Calculated properties

[TASK] D019 Ni3In: density of states N(E) averaged over approximately EF ± 0.4 eV = 0.837 states/eV per atom, near-EF spin polarization = -53.79 %, largest on-site spin moment = 0.311 μB
[r²SCAN+SOC] tetragonal Hf3Te (I-4, tetragonal): density of states N(E) averaged over approximately EF ± 0.4 eV = 0.609 states/eV per atom
[r²SCAN+D3(BJ)-ATM] tetragonal TiAu2 (I4/mmm, tetragonal), point defect Sn(Ti), 11.1% Sn doping: density of states N(E) averaged over approximately EF ± 0.4 eV = 0.522 states/eV per atom, near-EF spin polarization = 38.55 %, total spin moment per cell = 4.53 μB, largest on-site spin moment = 0.550 μB
[N12] monoclinic NaRuO3 (C2/m, monoclinic): density of states N(E) averaged over approximately EF ± 0.4 eV = 0.521 states/eV per atom
[LAK] monoclinic Sr4Al2Ge2BiAs (Pm, monoclinic): density of states N(E) averaged over approximately EF ± 0.4 eV = 0.206 states/eV per atom
[LDA] 6H-BaRuO3, point defect As(O) (site 1 of 2), sublattice concentration 1/18: density of states N(E) averaged over approximately EF ± 0.4 eV = 0.662 states/eV per atom
[r²SCAN+D3(BJ)] monoclinic Pd8InAl2 (C2/m, monoclinic): density of states N(E) averaged over approximately EF ± 0.4 eV = 0.372 states/eV per atom
[WC] tetragonal Cs3OsO4 (I4/mmm, tetragonal), neutral point defect Va(O), 32 atoms/cell: density of states N(E) averaged over approximately EF ± 0.4 eV = 0.378 states/eV per atom, near-EF spin polarization = 50.60 %, total spin moment per cell = 5.863 μB, largest on-site spin moment = 1.190 μB
[PBEsol] orthorhombic Ba2CuO3 (Immm, orthorhombic), point defect N(O) (next to 2 Cu), 6.67% N doping: density of states N(E) averaged over approximately EF ± 0.4 eV = 0.203 states/eV per atom
[HISS] orthorhombic Sc5Sb4Bi (Immm, orthorhombic): density of states N(E) averaged over approximately EF ± 0.4 eV = 0.105 states/eV per atom
[r²SCAN] VRu2Zn (P4/mmm), neutral V-on-Ru antisite, 32-atom cell: density of states N(E) averaged over approximately EF ± 0.4 eV = 0.618 states/eV per atom, near-EF spin polarization = 7.50 %, total spin moment per cell = 2.851 μB, largest on-site spin moment = 1.961 μB
[HSE06] monoclinic In4HgTe3 (P2/c, monoclinic): density of states N(E) averaged over approximately EF ± 0.4 eV = 0.323 states/eV per atom
[r²SCAN] trigonal Co2AlSi2 (P-3m1, trigonal), point defect Sc(Al), sublattice concentration 1/9: density of states N(E) averaged over approximately EF ± 0.4 eV = 0.337 states/eV per atom
[PBEsol] trigonal Ti4V2C3N3 (P3m1, trigonal), neutral point defect C(N) (site 2 of 3), 48 atoms/cell (remark: doubtful: the cell may not be fully relaxed): density of states N(E) averaged over approximately EF ± 0.4 eV = 0.426 states/eV per atom
[PBEsol] trigonal BaCoO2 (P3_121, trigonal), neutral point defect H(i), 36 atoms/cell: density of states N(E) averaged over approximately EF ± 0.4 eV = 0.557 states/eV per atom, near-EF spin polarization = -83.17 %, total spin moment per cell = 26 μB, largest on-site spin moment = 2.344 μB
[r²SCAN+SOC] cubic SrW4O12 (Im-3m, cubic), neutral point defect C(i), 34 atoms/cell (remark: doubtful: the cell's symmetry or starting geometry may have kept it from a lower structure): density of states N(E) averaged over approximately EF ± 0.4 eV = 0.356 states/eV per atom